{"compound": "cubic gallium arsenide", "system": "point defect Ir_Ga, charge +1, spin 1/2, about C3v symmetry, nucleus: As with 4 Ga at 2.45 to 2.46 Å, 6.14 Å from the atom with the most spin, mean of 3 alike", "method": "PBEsol on HSE06 geometries", "remark": "sensitive to the k-mesh; the isotropic part lacks core polarization; in a test radical the isotropic part was over 25% off the all-electron value", "A_iso(⁷⁵As) [MHz]": 52.6, "⁷⁵As anisotropic hyperfine constant b (A∥ = a + 2b) [MHz]": 5.27}